formula; space group; case; theory; result
PtSnO4; Cmmm; temperature: 300; Boltzmann equation in the hybrid HSE06; "direction-averaged lattice thermal conductivity κ_lat at 300 K from the HSE06 phonon BTE 55.69 W/mK; smallest principal value of the HSE06 BTE lattice thermal conductivity tensor at 300 K 35.40 W/mK; max/min LTC anisotropy at 300 K (DFT-HSE06 + BTE) 2.58; phonon ⟨Γ/ω⟩ at 300 K (HSE06, BTE) 0.52 %; relative coherence contribution to the lattice thermal conductivity at 300 K (BTE, HSE06) 0.29 %"
ordered In0.25Al0.75P; P-43m; temperature: 300, grain: 2; Boltzmann equation in the hybrid HSE06; "direction-averaged lattice thermal conductivity κ_lat at 300 K from the HSE06 phonon BTE 36.27 W/mK; smallest principal value of the HSE06 BTE lattice thermal conductivity tensor at 300 K 36.27 W/mK; max/min LTC anisotropy at 300 K (DFT-HSE06 + BTE) 1.00; phonon ⟨Γ/ω⟩ at 300 K (HSE06, BTE) 0.40 %; relative coherence contribution to the lattice thermal conductivity at 300 K (BTE, HSE06) 0.65 %; HSE06 mean phonon thermal conductivity κph from the Boltzmann transport equation at 300 K and 2 nm grain size 1.36 W/mK"